Computed values

r2SCAN run on CdMg2SeTe2 (C222, No. 21), fixed CdMg2STe2 cell finished: mean distance to the nearest neighbour = 2.709 Å, mean distance from the Se site to its 4 nearest neighbours = 2.625 Å
PET-OMat-S (machine-learned potential) run on Ti2CoH2 (I4/mmm) (remark: without LO-TO splitting) finished: highest zone-center phonon = 1274 cm⁻¹
PBEsol run on BaPdO3 (P63mc, No. 186) finished: volume = 15 Å³ per atom
PBEsol+DMFT run on CoAu3 (R-3m, No. 166) finished: largest lasting moment of a d shell in the paramagnet = 1.811 μB, largest instantaneous moment of a d shell = 1.942 μB
HSE06 run on KSmSe2 (R-3m, No. 166), at a pressure of 1 GPa finished: density of states within about 0.2 eV of the Fermi level = 0.733 states/eV per atom, spin polarisation near the Fermi level = 99.04 %, largest spin moment on one atom = 5.385 μB
r2SCANh run on SrCuTeF (P4/nmm, No. 129), uniaxial strain ∥ [100]: +2.4%, transverse dimensions constant finished: theoretical smallest direct gap = 2.354 eV
HSE06+BSE run on BaYO2Cl (P4mm) finished: binding energy of the lowest direct exciton = 0.703 eV, refractive index at 589 nm with excitons = 1.995
HSE06 run on ordered Ga1.5Al0.5PBi (R3m, No. 160) finished: formation energy = -0.2 eV per atom